Simulation summary

Formula	Symmetry	Case	Theory	Remark	Result	experiment
tetragonal Cd1 Na1 O2 Rb1	I-4m2	-	r2SCAN meta-GGA	-	density 4.52 g/cm3; energy above the convex hull of competing phases 96 meV/atom; cohesive energy (E_coh) 2.93 eV per atom	-
trigonal Cs2 O3 Te1	P321	-	HSE06 hybrid DFT	-	net spin moment 0.00 Bohr magnetons per atom	-
α-eucryptite (LiAlSiO4)	R3	-	HSE06 hybrid DFT	-	calculated Eg^dir 7.13 eV; density 2.66 g/cm3; energy above the convex hull of competing phases -21 meV/atom	LiAlSiO4 (eucryptite): density = 2.66 g/cm³ (specific gravity, natural mineral)
hexagonal La1 Ru2 Zn3	P6/mmm	-	r2SCAN meta-GGA	-	V/N 17.1 Å³ per atom	-
trigonal F4 Na1 Y1	P3	-	HSE06 hybrid DFT	-	calculated bandgap 9.90 eV	-
CuAuI2	P-42m	-	r²SCAN+rVV10	-	calculated bandgap 1.35 eV	-
WMo2N2	I4/mmm	-	DFT (PBE)	-	K0 321 GPa	-
orthorhombic Br3 F3 Ti2	Amm2	-	r²SCAN+rVV10	-	ΔHf -2.51 eV per atom	-
monoclinic Pb1 S4 Sn1 Tl2	P2_1	-	r²SCAN+rVV10	-	K0 32 GPa	-
monoclinic F1 Na1 Ni4 O4	P2/m	-	r2SCAN meta-GGA	-	calculated Eg^dir 1.85 eV	-
trigonal Ca1 F6 Fe1 Li1	P-31c	element: Li	r²SCAN+U	-	average lithium binding energy Eb 6.62 eV per atom; average potential vs. Li metal for complete Li removal 6.62 V; volume expansion on Li insertion, relative to the empty host 0.5 %; ΔE vs. competing phases (all Li extracted) 20 meV/atom; specific energy as a positive electrode material in lithium cells 818 Wh/kg	-
K2LiAlP2	Ibam	-	r2SCAN meta-GGA	-	electronic dielectric permittivity εel (r2SCAN meta-GGA) 5.30	-
rhombohedral Cs1 F6 Fe1	R-3	-	r²SCAN+U	-	V/N 16.6 Å³ per atom	-
tetragonal H8 Mn1 Pu1	P4/nnc	-	r2SCAN meta-GGA	-	ΔHf -0.17 eV per atom	-
zincblende GaSb	F-43m	-	r²SCAN+rVV10	-	ΔHf -0.21 eV per atom	formation enthalpy = -41.84 kJ/mol (298 K)
cubic As1 Fe3	Fm-3m	-	r2SCAN meta-GGA	the magnetic order is undecided	largest atomic magnetic moment 2.82 Bohr magnetons; magnetisation μ0M 1.80 T; absolute DOS spin polarization at EF 51 %; E(lowest non-FM order) − E(FM) 0.0 meV per magnetic atom	-
rhombohedral Fe5 Si3	R-3m	-	r2SCAN meta-GGA	-	ΔHf -0.23 eV per atom	Fe5 Si3 (P63/mcm): formation enthalpy = -0.317 eV/atom (298 K)
monoclinic Cl10 O43 W16	P2	-	r2SCAN meta-GGA	-	net spin moment 0.00 Bohr magnetons per atom	-
Li3TaS4	P-43m	-	G0W0 with the Bethe-Salpeter equation (from r²SCAN)	estimated for the indirect exciton, with the direct one at 3.82 eV	calculated G0W0+BSE optical gap 3.50 eV	-
NO3Br	P21	-	r²SCAN+D4	-	ΔHf -0.08 eV per atom	-
Lu4C3	Pm-3m	-	r2SCAN meta-GGA	-	G 86.9 GPa; modulus of elasticity in tension 212 GPa	-
orthorhombic B1 F4 Li1	Cmcm	-	HSE06 hybrid DFT	-	calculated bandgap 11.06 eV	-
tetragonal As1 Na1 Zn1	P4/nmm	-	DFT (PBE)	-	net spin moment 0.00 Bohr magnetons per atom	-
trigonal O6 Pa2 Sr1	P-3m1	-	r2SCAN meta-GGA	-	density 8.50 g/cm3; cohesive energy (E_coh) 7.35 eV per atom	-